DFT results

crystal	space group	case	theory	remark	result
Al2Ca	Fd-3m	Al-Ca divacancy	RPBE	the same calculation in r2SCAN missed its lab check on diffusion in compounds	E_mig 0.71 eV; activation energy for diffusion (formation + migration), stoichiometric crystal at 300 °C 3.04 eV
amorphous SiO2 with 4.1 OH per nm²	-	etch step (*O)2SiF2 + HF(g) → (*O)SiF3 + *OH (HF breaking the Si-O back bond, with a neighbouring group of the surface as the proton's relay; once the site has reacted with 1 HF), at a site where one Si atom starts bonded to F at 1.57, F at 1.58, O at 1.59, O at 1.61 Å, 1.45 nm² cell	RPBE//r²SCAN+rVV10	not checked against measurements; one patch of a glass that a learned potential made; one site of one small amorphous model; the surface is metastable, as it has a lower form	ΔE_ads before reaction (negative if bound) -0.28 eV; product energy with respect to the separated reactants 0.03 eV; reaction energy from the separated reactants to the product, at the best site found -0.48 eV